DFT results

monoclinic ZrIn7S8 [Cm, monoclinic], large pair separation
functional: r²SCAN
remark: doubtful: the reference from which the result counts may be unsound
interaction energy of the pair (negative for attraction): -1.142 eV

K8CaSe9 [P1], close pair
functional: r²SCAN
remark: doubtful
interaction energy of the pair (negative for attraction): 0.005 eV

orthorhombic Hf6Zn5CoN2 [Ima2, orthorhombic], middle dopant pair
functional: LDA
remark: doubtful: it includes the strain energy of another functional's geometry
interaction energy of the pair (negative for attraction): -0.111 eV

monoclinic Ba3AlSb2SO8 [Cm, monoclinic], middle dopant pair
functional: HSE06
remark: doubtful: it includes the strain energy of another functional's geometry
interaction energy of the pair (negative for attraction): -1.632 eV

Ni6V6O19Cl2 [P1], close pair
functional: r²SCAN
remark: doubtful: the cells may differ in a second way, such as a distortion that only some of them made, so their differences needn't come from the stated change
interaction energy of the pair (negative for attraction): -0.934 eV

triclinic ordered TiCuAl5.5Ga0.5 [P1, triclinic], large pair separation
functional: HSE06
remark: doubtful: it includes the strain energy of another functional's geometry
interaction energy of the pair (negative for attraction): -0.157 eV

trigonal CuMo7N8 [P3m1, trigonal], near configuration
functional: r²SCAN+SOC
remark: doubtful: it includes the strain energy of another functional's geometry
interaction energy of the pair (negative for attraction): -0.386 eV

Mg7CuPb4 [Fd-3m], far pair
functional: HSE06
remark: doubtful: it includes the strain energy of another functional's geometry
interaction energy of the pair (negative for attraction): 0.087 eV

monoclinic Cs3Y3Zn3BiSe8 [Cm, monoclinic], middle dopant pair
functional: GGA-PBEsol
remark: doubtful
interaction energy of the pair (negative for attraction): -0.197 eV

triclinic Sn3Ge6Si14P [P1, triclinic], middle dopant pair
functional: vdW-DF-cx
remark: doubtful: it includes the strain energy of another functional's geometry
interaction energy of the pair (negative for attraction): 0.502 eV

monoclinic La3Co3Ni3As5P [P2, monoclinic], large pair separation
functional: HSE06
remark: doubtful: it includes the strain energy of another functional's geometry
interaction energy of the pair (negative for attraction): 0.222 eV

triclinic Mg7InCu2Ga2 [P1, triclinic], middle dopant pair
functional: PET-OMat-S (machine-learned potential)
interaction energy of the pair (negative for attraction): -0.063 eV

Mg19Sn2In3 [P1], middle pair
functional: r²SCAN+D3(BJ)
remark: doubtful: the reference from which the result counts may be unsound
interaction energy of the pair (negative for attraction): -0.003 eV

triclinic WSi5C5N [P1, triclinic], middle dopant pair
functional: SevenNet-l3i5 (machine-learned potential)
interaction energy of the pair (negative for attraction): 0.113 eV

La3Zn8GaIn3 [P1], far pair
functional: MACE-MPA-0 (machine-learned potential)
interaction energy of the pair (negative for attraction): 0.020 eV

trigonal Ti12Al4C7P [P-3m1, trigonal], middle dopant pair
functional: GGA-PBEsol
remark: doubtful
interaction energy of the pair (negative for attraction): 0.315 eV

Ga19Pb2N9P12 [P1], close pair
functional: r²SCAN
remark: doubtful: the cells may differ in a second way, such as a distortion that only some of them made, so their differences needn't come from the stated change
interaction energy of the pair (negative for attraction): -3.155 eV

triclinic BGe5N8 [P1, triclinic], near configuration
functional: r²SCAN+D3(BJ)-ATM
remark: doubtful: the reference from which the result counts may be unsound
interaction energy of the pair (negative for attraction): -0.011 eV

Nb2Pt2S7Br [P3m1], middle pair
functional: rVV10
interaction energy of the pair (negative for attraction): 0.894 eV

triclinic Rh15Ir2Pt19 [P-1, triclinic], large pair separation
functional: r²SCAN-L
remark: doubtful: it includes the strain energy of another functional's geometry
interaction energy of the pair (negative for attraction): 0.001 eV

monoclinic Cd9Hg6Te2Se13 [Cm, monoclinic], near configuration
functional: GGA-PBEsol
interaction energy of the pair (negative for attraction): -0.065 eV

Mg4Sc4Sn4PN11 [P1], far pair
functional: r²SCAN
interaction energy of the pair (negative for attraction): -0.724 eV

monoclinic Sc8S4AsSe7 [C2, monoclinic], large pair separation
functional: r²SCAN
remark: doubtful: the cell, or its vacuum, may be too small for this result
interaction energy of the pair (negative for attraction): -0.155 eV

trigonal Hg3Zn5FeSe9 [P31m, trigonal], middle dopant pair
functional: PET-OMat-S (machine-learned potential)
interaction energy of the pair (negative for attraction): 0.094 eV

trigonal Al2In13Ga9Se24 [P3, trigonal], large pair separation
functional: PET-OMAD-S+D3(BJ) (machine-learned potential)
interaction energy of the pair (negative for attraction): -0.069 eV

trigonal Mg2Pb4Se5I [P3m1, trigonal], large pair separation
functional: vdW-DF
remark: doubtful: the cells may differ in a second way, such as a distortion that only some of them made, so their differences needn't come from the stated change
interaction energy of the pair (negative for attraction): -0.253 eV

triclinic Mg7PTe8 [P1, triclinic], middle dopant pair
functional: CHGNet 0.3.0+D3(BJ) (machine-learned potential)
remark: doubtful: a label or description may not fit the structure that was computed
interaction energy of the pair (negative for attraction): -0.012 eV

Hf4PtAu7Al4 [Imm2], close pair
functional: HSE06
remark: doubtful: it includes the strain energy of another functional's geometry
interaction energy of the pair (negative for attraction): 0.136 eV

Mn7FeAl8 [Fd-3m], far pair
functional: PET-OMat-S (machine-learned potential)
interaction energy of the pair (negative for attraction): 0.068 eV

orthorhombic Pt4In7Fe [Amm2, orthorhombic], middle dopant pair
functional: TM
remark: doubtful: it includes the strain energy of another functional's geometry
interaction energy of the pair (negative for attraction): -0.069 eV

orthorhombic Ba7ZrCa4Au4 [Fmm2, orthorhombic], near configuration
functional: GGA-PBEsol
remark: doubtful
interaction energy of the pair (negative for attraction): -0.256 eV

cubic Pd8TaIn7 [Fd-3m, cubic], large pair separation
functional: GGA-PBEsol
remark: doubtful
interaction energy of the pair (negative for attraction): 0.494 eV